Computed values

HfZrO$_{4}$ (HZO) (Pc, No. 7), H-vacancy pair (H$_{i}$–V$_{O}$), O site, CN = 2 Hf + 2 Zr, ⟨d⟩ = 2.19 Å, M = 1 μB (q = 0) and 0 μB (q = -1), metastable geometry for q = 0
functional: HSE06
remark: one charge is never the lowest (negative U); one vibration describes it poorly; the host also self-traps holes; such values missed their lab check
emission FWHM at 0 K for hole capture in charge state -1: 0.51 eV

monoclinic ZrO2 (P21/c), Sr on Zr's site, charge -1, spin 1/2, about C1 symmetry, nucleus: Zr with 7 O at 2.05 to 2.26 Å, 6.83 Å from the atom with the most spin
functional: HSE06
remark: this charge is never the stable one
e²qQ/h (⁹¹Zr): -22.2 MHz
EFG asymmetry (V$_{xx}$ − V$_{yy}$)/V$_{zz}$: 0.16
Voronoi spin population of the atom: 0.000 electrons

amorphous GeSe2, one Xe atom, at one cell's bottleneck, centred 2.23 Å from the nearest atom of the undisturbed glass, closest contact Xe to Se 3.33 Å, at the transition state
functional: r2SCAN+rVV10
remark: a learned potential made the glass; what the saddle joins is unconfirmed; counted from a lower form of the glass; the top is approximate, as no saddle converged
harmonic vibrational frequency of the guest's highest mode with the glass atoms frozen: 100 cm⁻¹
rigid-host harmonic frequency ω of guest mode 2 (in descending order of frequency): 60 cm⁻¹

isolated N atom on unsupported graphene containing an SW(55-77) defect
functional: r2SCAN+rVV10
remark: r2SCAN+rVV10 missed the one such barrier measured; bonds of the sheet break open
energy of the penetration transition state with respect to the isolated atom: -1.20 eV
energy at the through-sheet transition state with respect to half a N$_{2}$ molecule: 3.57 eV
transmission transition-state energy referenced to the adsorbed atom on the undefected layer: -0.75 eV

monoclinic HfO2 (P21/c), Al on Hf's site next to Ti on Hf's site, charge 0, spin 1/2, about C1 symmetry, nucleus: Al with 6 O at 1.85 to 2.10 Å, part of the defect, 2.1 Å from the atom with the most spin
functional: HSE06
remark: a lower, rearranged state exists
²⁷Al C$_{Q}$: 6.70 MHz
EFG asymmetry (V$_{xx}$ − V$_{yy}$)/V$_{zz}$: 0.48
Voronoi spin population of the atom: -0.007 electrons
PAW-sphere s spin population of the atom: -0.002 electrons
site-projected net spin of p character (PAW sphere): -0.003 electrons
d-orbital spin population in the atom's PAW sphere: -0.001 electrons

Ga in place of one Ti atom 5.1 Å below the Si/Ti-terminated TiSi(210) surface, axes b < c < a
functional: rev-vdW-DF2
remark: this method missed its lab check on pure metals
energy change on replacing one titanium atom with gallium drawn from gaseous GaH$_{3}$ less 3/2 H$_{2}$, the removed atom going to solid titanium: 2.06 eV

amorphous gallium zinc oxide with an atomic Ga:Zn ratio of 1:5, O atom (bonded to 1 Ga and 2 Zn; 3.14 Å from the defect) at an O vacancy (charge +2; the missing O was bonded to 1 Ga and 3 Zn; nearest metals Zn at 2.0 Å, Zn at 2.4 Å, Zn at 2.6 Å, Ga at 2.6 Å and Zn at 3.0 Å)
functional: LAK on r2SCAN geometries
remark: such values missed their lab check; a learned potential made the glass
nuclear quadrupole coupling constant C_Q of ¹⁷O: -2.56 MHz

gaseous Se(NHMe)(NEtMe), name: (ethylmethylamido)(methylamido)selenium
functional: binary-encounter-Bethe (BEB) theory on Hartree-Fock orbitals with an ωB97M-V threshold
remark: not checked against measurements
electron energy E$_{max}$ at peak ionization cross section: 73 eV

rutile (titania), substitutional Pd on the Ti site, total spin moment of 1 μB in the -1 charge state and 2 μB in the -2 charge state
functional: HISS
remark: depends on the cell's size; the host also self-traps holes; such values missed their lab check
vertical luminescence energy for valence-band hole capture, initial defect charge -2: 1.10 eV
vertical optical transition energy for hole ionization at q = -1: 3.79 eV

bare θ-TaN(0001), ending in Ta, ordered monolayer of the thiol C10H5F17S (R-SH → RS* + ½ H2, R = 1H,1H,2H,2H-perfluorodecyl), 2.69 molecules per nm², 1 per cell
functional: optB88-vdW on rev-vdW-DF2 geometries
remark: this kind of calculation missed its lab check; such changes were mostly too negative; noisy by about 0.05 eV
change in work function after coating (Δφ): -0.75 eV

an O vacancy holding one H in amorphous In-W-Zn oxide (In:W:Zn = 3:1:2), Fermi level at the conduction band minimum, against ½O2 and ½H2
functional: r2SCAN
remark: a learned potential made the glass; not checked against measurements; single trapped electrons weren't searched, and may be lower in hybrids
root-mean-square deviation of the formation energy from its site average, charge +1: 0.31 eV

O interstitial in an amorphous In-Zn mixed oxide (In:Zn = 5:1 by moles of metal), avg. over sites
functional: HISS + transition-state theory with r2SCAN prefactors
remark: a learned potential made the glass; not checked against measurements; it may sooner change its charge at most sites; a lower hop is often missed
log₁₀ of the minimum-barrier hop rate (per s) of the spare O²⁻ ion, charge -2, at 100 °C: 0.6
log₁₀ of the minimum-barrier hop rate (per s) of the spare O²⁻ ion, charge -2, at 250 °C: 4.2
log₁₀ of the minimum-barrier hop rate (per s) of the spare O²⁻ ion, charge -2, at 400 °C: 6.1

Si (silicon), Ni-B pair (Ni$_{i}$–B$_{Si}$), charge 0, spin 1/2, about Cs symmetry, nucleus: B with 4 Si at 2.07 to 2.17 Å and 1 Ni at 2.10 Å, part of the defect, 2.1 Å from the atom with the most spin
functional: DD-PBE0 on HSE06 geometries
remark: another electronic state than HSE06's; the sign means little, as η is near 1
C$_{Q}$(¹¹B): -0.35 MHz

Sc(MeCp)3 adsorbed on Al/Sc-terminated Al3Sc(111) precovered with 6.9 CH3 per nm², 2.03 nm² surface supercell
functional: r2SCAN+rVV10//rev-vdW-DF2
remark: the same calculation in rev-vdW-DF2 missed its lab check on clean surfaces
adsorption energy, with more negative values meaning stronger binding: -0.63 eV

TS of the AlH(CH$_{2}$)(CH$_{3}$) + HF abstraction channel in the gas-phase reaction of F atoms with AlH(CH$_{3}$)$_{2}$, reaction path with spin multiplicity 2
functional: ωB97X-D3(BJ)
absolute value of the imaginary frequency: 165 cm⁻¹
Al···F separation in the additional bonding contact between the reactants: 2.03 Å
MBO(Al–F) for the additional bond between reactants 1 and 2: 0.38
Hirshfeld partial charge summed over the first reactant's atoms: 0.11 e
summed atomic spin populations Σρ_spin of the reactant 1 fragment: 0.94

amorphous ZnSnO3, reaction Zn-O + HCl → Zn-Cl + H-O of one molecule with one Zn-O bond, at one 2.1 Å bond picked as typical, with the attacked Zn bonded to 6 O, and the leaving O to 3 Zn and 1 Sn at angles of 89°, 107° and 148° to the bond
functional: PBE0-D3(BJ) on r2SCAN+rVV10 geometries
remark: a learned potential made the glass; the molecule falls apart with no barrier
calculated supercell band gap at Γ in the product state: 3.01 eV

decomposition of adsorbed Co(CO)$_{2}$ to adsorbed Co(CO) and adsorbed CO on the Co(0001) surface
functional: harmonic transition-state theory on rev-vdW-DF2
remark: this method missed its lab check on barriers; a ligand is bound by another atom than usual
base-10 logarithm of the per-site reverse rate constant in s⁻¹ at 300 °C and unit coverages: 11.6

interstitial carbon near the interfaces of SiO$_{2}$ with the two polar faces of 4H-SiC (model 3), d = 4.9 Å into a-SiO$_{2}$, interface 1 (4H-SiC Si face, (0001)), 1O+1Si bonded at charge +2, 1O+2Si bonded at charge -1
functional: HSE06
remark: one site in one model; includes a wider rearrangement of the stack; this method missed its lab check
disproportionation energy U_eff for 2 D^q → D^(q+1) + D^(q−1), q = 0: 2.55 eV

OH/H-terminated Si$_{0.5}$Ge$_{0.5}$(100), OH on the dimer Si and H on the dimer Ge, alternating sides along the row, reaction O-H* + Si2Cl6 → O-Si(SiCl3)Cl2* + HCl (first ligand exchange; SiCl3 = trichlorosilyl), surface cell area 1.22 nm²
functional: transition-state theory on ωB97M-V//r2SCAN+rVV10 with a CCSD(T) cluster correction
remark: r2SCAN+rVV10 missed its lab check on barriers; one random arrangement of the alloy
log10(rate/s⁻¹) per free site from the gas at 1 Torr, 100 °C: -1.6
log10(rate/s⁻¹) per free site from the gas at 1 Torr, 200 °C: -1.4
log10(rate/s⁻¹) per free site from the gas at 1 Torr, 300 °C: -1.3
log10(rate/s⁻¹) per free site from the gas at 1 Torr, 400 °C: -1.2
log10 k$_{ads}$→TS (k in s⁻¹) at 100 °C: 3.5
log10 k$_{ads}$→TS (k in s⁻¹) at 200 °C: 5.2

Re monomer on Ni(111)
functional: transition-state theory on r2SCAN+rVV10 with RPBE's prefactor
remark: this method missed its lab check on barriers; functionals disagree on its spin; only a scale, as the barrier is under 3 kT
per-path rate constant for hopping in the lowest-barrier direction at 100 °C: 1.1e+11 s⁻¹
per-path rate constant for hopping in the lowest-barrier direction at 250 °C: 2.5e+11 s⁻¹
per-path rate constant for hopping in the lowest-barrier direction at 400 °C: 3.9e+11 s⁻¹

Zn4SeS3 (P-43m), C on S's site, an ordered alloy
functional: r2SCAN
remark: this charge state isn't settled
Bader charge on C for defect charge state q = +2: -0.79 e

α-AlF$_{3}$(01$\bar{1}$2) plus one AlF$_{3}$ unit, reaction Al* + F* + CF3COOH(g) → Al(CF3COO)* + HF(g) at the added Al atom (originally bonded to 5 F), surface unit cell of 1.92 nm²
functional: HSE06-D3(BJ)//r2SCAN+rVV10
remark: not checked against measurements; a state may be metastable
reaction energy of ligand uptake: -0.16 eV

additional O atom in a-NbN, mean across supercells
functional: r2SCAN
remark: not checked against measurements; a most stable site has a host atom moved to another place, and a lower one may have been missed; a cell of the glass isn't fully settled; the settled glass's own saddles weren't calculated, which makes the barrier unsure; a learned potential made the glass
ZPVE correction to the diffusion activation energy: -0.01 eV

a shorted capacitor of wurtzite Al0.67Sc0.33N (0001) between Mo(110) electrodes, 8 cation planes thick, ordered alloy with zigzag chains of the rarer cation, bcc Mo strained to fit the film, single domain, with Ti in place of the metal of the electrode's first plane at its top interface, at the top electrode
functional: TASK on r2SCAN+rVV10 geometries
remark: the same calculation in r2SCAN+rVV10 missed its lab check; an interface reacted; includes any change in the interface's bonding
change in electron Schottky barrier height on polarization reversal (P away from minus toward the electrode): -0.45 eV

amorphous In-Ga-Zn oxide (In:Ga:Zn = 3:1:2), H atom (of a hydroxyl; nearest O at 0.972 and 1.93 Å; its O has Zn at 2.09 Å (which has 5 O), In at 2.21 Å (6 O), In at 2.39 Å (6 O)) at interstitial H (charge -1; as a hydroxyl; nearest metals In at 2.5 Å, In at 2.6 Å, Zn at 2.6 Å, Zn at 2.7 Å and Zn at 2.7 Å)
functional: LAK on r2SCAN geometries
remark: such values missed their lab check, which had only other elements; a learned potential made the glass; metals trap two of the electrons, and in HSE06 such forms are almost never as stable as charge +1; includes a lasting rearrangement of the glass
²H quadrupole coupling constant C_Q: 0.274 MHz
electric-field-gradient (EFG) asymmetry η: 0.06

CoSi (P213), free-standing 0.62 nm thick (110) film, 12 atomic layers, both faces Si-terminated and cut 0.58 Å above the next Co/Si layer, with 3.7 O atoms/nm² adsorbed in an ordered layer on the top face
functional: PBEsol on rescaled r2SCAN geometries
remark: this method missed its lab check on elements' work functions
WF (avg. of top and bottom faces): 5.48 eV

Ga3AlP4 (P-43m), interstitial Ru, an ordered alloy
functional: r2SCAN with HSE06 band edges
remark: a lower state may be missing; less sure for a partly filled d or f shell
(+1/+2) charge transition level above the VBM: 0.62 eV
(+1/+2) charge transition level below the CBM: 1.67 eV
(0/+1) charge transition level above the VBM: 1.05 eV
(0/+1) charge transition level below the CBM: 1.24 eV

an O vacancy with added H near the interface of amorphous ZrO2 on amorphous SiO2, 0.3 Å into the amorphous ZrO2 from interface 1
functional: HSE06
remark: one site in one model; shallow levels aren't counted; the passivant doesn't stay bonded at the defect; includes a wider rearrangement of the stack; its depth differs with its charge
energetically favored charge state with the Fermi level at the top of the valence band of amorphous ZrO$_{2}$: 3 e
charge state of lowest formation energy at the conduction band minimum of amorphous ZrO$_{2}$: -1 e

gas-phase proton-transfer reaction TaClI$_{4}$ + HCl → TaCl$_{2}$I$_{3}$ + HI
functional: ωB97X-D3(BJ)
d(Ta–Cl) of the new bond in the first product: 2.31 Å
Mayer bond order of the new Ta-Cl bond in the first product: 1.17
Hirshfeld partial charge on the Ta atom of the first product: 0.42 e
interatomic distance R(H-I) of the newly created bond in the second product: 1.61 Å
MBO(H–I) for the new bond in the second product: 0.99

non-crystalline In–Ga–Zn oxide with [In]:[Ga]:[Zn] = 1:4:1, Zn atom (bonded to 4 O at 1.95 to 2.08 Å), undefected host, quenched structure no. 3
functional: r2SCAN
remark: such values missed their lab check; a learned potential made the glass; the sign means little, as η is near 1
C_Q(⁶⁷Zn): 20.9 MHz
electric-field-gradient (EFG) asymmetry η: 0.94

aqueous-phase Si–N bond cleavage of Si(OSiH$_{3}$)$_{2}$(NH$_{2}$)–NHSiH$_{3}$ (silicon oxynitride cluster) by F⁻ in the presence of NH$_{4}$⁺, 1 M pre-complexed etchant, +3 explicit H2O, associative route
functional: ωB97M-V/C-PCM//B3LYP-D4
remark: this method missed its lab check
Gibbs free energy of the third intermediate (adduct) relative to the separated reactants at 25 °C: 27.4 kJ mol⁻¹
ΔG(TS4) vs. separated reactants (H transfer, 25 °C): 28.7 kJ mol⁻¹
free energy of the adduct INT4 relative to the isolated reactants at 25 °C: 24.6 kJ mol⁻¹
Gibbs energy of the hydrogen-transfer transition state TS5 referenced to infinitely separated reactants at 25 °C: 31.0 kJ mol⁻¹
Gibbs free energy at 25 °C of adduct intermediate Int5 referenced to the infinitely separated reactants: -9.4 kJ mol⁻¹
relative free energy of TS6 (Si-N scission, 25 °C, isolated reactants = 0): 3.4 kJ mol⁻¹

CuBe (Pm$\bar{3}$m, No. 221), sheared along [001] on (110), cell otherwise free to relax
functional: r2SCAN
remark: past the first instability in r2SCAN
minimum acoustic wave modulus ρv_min² (14% shear strain): 7.3 GPa
minimum acoustic wave modulus ρv_min² (21% shear strain): -22.1 GPa